Simulation summary

When MgTi2Au3 (P4/mmm) is calculated with SevenNet-l3i5 (machine-learned potential) (remark: doubtful: it relaxed to a cell whose proportions differ from the given one's by over 8%), the heat of formation is -0.47 eV/atom.
We ran PET-MAD-S 1.6 (machine-learned potential) on InGa5ScP7 (R3m) and found that its heat of formation is -0.56 eV/atom.
When L21 MnRh2Si is calculated with optB86b-vdW (remark: doubtful: it includes the strain energy of another functional's geometry), the heat of formation is -0.53 eV/atom.
When In4AlAs4Sb (R3m) is calculated with HSE06 (remark: doubtful: it includes the strain energy of another functional's geometry), the heat of formation is -0.34 eV/atom.
When BaMg2P2O8 (R-3) is calculated with r²SCAN, the heat of formation is -2.97 eV/atom.
When CaScGe2 (Amm2) is calculated with TPSS, the heat of formation is -0.72 eV/atom.
We ran r²SCAN on Cd4PbS4Se (R3m) and found that its heat of formation is -0.72 eV/atom.
We ran MS1 on Ti2Si (P4/nmm) and found that its heat of formation is -0.56 eV/atom.
When Hg4S3Te (P-4m2) is calculated with r²SCAN, the heat of formation is -0.20 eV/atom.
We ran PET-OMat-S (machine-learned potential) on WNi3In2 (P4/mmm) and found that its heat of formation is 0.03 eV/atom.
We ran r2SCAN+rVV10 on NbHfS4 (P-6m2) (remark: doubtful: it includes the strain energy of another functional's geometry) and found that its heat of formation is -1.42 eV/atom.
We ran HSE06 on Mg3Sc3Rh2 (P-62m) and found that its heat of formation is -0.59 eV/atom.
When LuAt3 (Cmcm) is calculated with r2SCAN+D3(BJ), the heat of formation is -1.49 eV/atom.
When Tl4H3F (I4/mmm) is calculated with SevenNet-0 (machine-learned potential) (remark: doubtful: it relaxed to a cell whose proportions differ from the given one's by over 8%), the heat of formation is -0.07 eV/atom.
We ran PBEsol on NaBaAgSnSe4 (I-4) and found that its heat of formation is -0.91 eV/atom.
We ran PBEsol on Be2HgZn3Te6 (P3m1) and found that its heat of formation is -0.29 eV/atom.